Simulation summary

crystal	space group	case	theory	remark	result	expt.
wurtzite CdTe(10-10) surface	P63mc, no. 186	film thickness 11.9 Å	r2SCAN+rVV10	-	conduction band minimum below the vacuum level 3.93 eV	CdTe (zinc blende, F-43m): electron affinity 4.3 eV
Cu8In(110) surface	I4/mmm, no. 139	film thickness 11.0 Å	DFT-PBEsol	-	near-Fermi-level density of states (DOS, window half-width ≈ 0.2 eV) 0.329 states/eV per atom	-
Cu2GeO3	Cc, no. 9	-	DFT-PBEsol	without LO-TO splitting	ω_max(Γ) 730 cm^-1	-
Al4Ti2C5	R-3m, no. 166	neutral titanium vacancy defect (VTi), supercell size: 33 atoms	SCAN	-	near-Fermi-level density of states (DOS, window half-width ≈ 0.4 eV) 0.315 states/eV per atom	-
HfZr2TiSi8	Amm2	Ta substituting for Zr, 1 in 8	TM	-	near-Fermi-level density of states (DOS, window half-width ≈ 0.4 eV) 0.308 states/eV per atom	-
Mg2InN	P63/mmc	-	DFT-PBEsol	-	frequency of the lowest Γ-point optical mode (negative values denote imaginary frequencies) 25.29 cm^-1	-
Al4AsSb3	I-42m, no. 121	neutral antimony vacancy defect (VSb) (site 3 of 3), supercell size: 32 atoms	DFT-r2SCAN	doubtful	total magnetic moment per cell 0.333 Bohr magnetons; largest local spin magnetic moment μ_spin 0.053 Bohr magnetons	-
In3GaTeSe3	-	sheet	DFT-r2SCAN	-	mixing enthalpy ΔH_mix with respect to In3GaSe4 and In3GaTe4 in the same 2D structure 9.913 meV per atom	-
CrSnO2	P63/mmc, no. 194	neutral chromium self-interstitial (Cr_{i}), 32-site supercell, all Δμ = 0 relative to the elemental phases	r2SCAN+rVV10	doubtful: it includes the strain energy of another functional's geometry	E_f 2.84 eV	-
low-temperature orthorhombic NaCN(001) surface	Pmmn, no. 59	film thickness 19.4 Å	DFT-PBEsol	-	conduction band minimum below the vacuum level 2.85 eV	-
HfNi2Si2	I4/mmm	Ag substituting for Hf, 1 in 5	r2SCAN+SOC	-	near-Fermi-level density of states (DOS, window half-width ≈ 0.4 eV) 0.515 states/eV per atom	-
KIO2F2(100) surface	Pca21, no. 29	film thickness 8.3 Å	DFT-HSE06	-	E_surf 0.21 J/m2	-
Pt2GeSi2(010) surface	P21/m, no. 11	film thickness 3.6 Å	DFT-PBEsol	-	mean nearest-neighbor separation 2.340 Å; slab thickness d between the centres of the outermost atoms 3.451 Å; shortest interatomic distance d_min 2.295 Å	-
orthorhombic PdGe	-	-	DFT-PBEsol	-	near-Fermi-level density of states (DOS, window half-width ≈ 0.2 eV) 0.254 states/eV per atom	-
MgZn2CdO4	Pmmm, no. 47	-	DFT-PBEsol	-	average bond length from Zn to its 6 closest atoms 2.194 Å	-
SrMnPdAs2(100) surface	I-4m2, no. 119	film thickness 8.3 Å	HSEsol	-	largest local spin magnetic moment μ_spin 4.000 Bohr magnetons	-